DFT results

1. C2 F6 Hg2 O6 S2 (P-1): r2SCAN+D3(BJ) lowest optical-branch frequency at the BZ center (negative for an imaginary mode) 37.45 cm^-1
2. Mg1 S6 Sc2 Si1 (R-3): SevenNet-0 (machine-learned potential) lowest optical-branch frequency at the BZ center (negative for an imaginary mode) 117.4 cm^-1
3. Co8 Fe1 Ga4 Mn3 (Pm-3m): PBEsol lowest optical-branch frequency at the BZ center (negative for an imaginary mode) 114.3 cm^-1
4. Br2 Cl4 Cs1 Pt1 Rb1 (I-4m2): PET-OMat-S (machine-learned potential) lowest optical-branch frequency at the BZ center (negative for an imaginary mode) 28.07 cm^-1
5. Ba1 I1 O6 Tl1 (P312): PBEsol lowest optical-branch frequency at the BZ center (negative for an imaginary mode) 61.98 cm^-1
6. Co2 Ni1 Ru1 Si2 (P3m1): PET-OMat-S (machine-learned potential) lowest optical-branch frequency at the BZ center (negative for an imaginary mode) 148.6 cm^-1
7. Ba3 Cu4 Sb4 (C2/m): MACE-MPA-0 (machine-learned potential) lowest optical-branch frequency at the BZ center (negative for an imaginary mode) 21.19 cm^-1
8. Ge2 Nb1 Ta2 Zr1 (P4mm): PET-OMat-S (machine-learned potential) lowest optical-branch frequency at the BZ center (negative for an imaginary mode) 92.56 cm^-1
9. ordered Sc3Zr0.5Ti0.5 (Pmm2): MACE-MPA-0 (machine-learned potential) lowest optical-branch frequency at the BZ center (negative for an imaginary mode) 107.5 cm^-1
10. Cr1 Cs4 Te4 (I-42m): MACE-MPA-0+D3(BJ) (machine-learned potential) lowest optical-branch frequency at the BZ center (negative for an imaginary mode) 28.32 cm^-1
11. La2ZnPtO6 (R-3): PBEsol lowest optical-branch frequency at the BZ center (negative for an imaginary mode) 45.05 cm^-1
12. Mn6 Si1 (R-3m): SevenNet-l3i5 (machine-learned potential) lowest optical-branch frequency at the BZ center (negative for an imaginary mode) 130.2 cm^-1
13. HfCu4Cd (F-43m): HSE06 lowest optical-branch frequency at the BZ center (negative for an imaginary mode) 108.4 cm^-1
14. Cu1 Mg2 O6 Rh1 (R3): PET-OMat-S (machine-learned potential) lowest optical-branch frequency at the BZ center (negative for an imaginary mode) 170.4 cm^-1
15. Ir3 Ru3 W2 (P-3m1): PBEsol lowest optical-branch frequency at the BZ center (negative for an imaginary mode) 106.2 cm^-1
16. O7 Sn1 Sr3 Ti1 (I4mm): MACE-MPA-0+D3(BJ) (machine-learned potential) lowest optical-branch frequency at the BZ center (negative for an imaginary mode) -90.54 cm^-1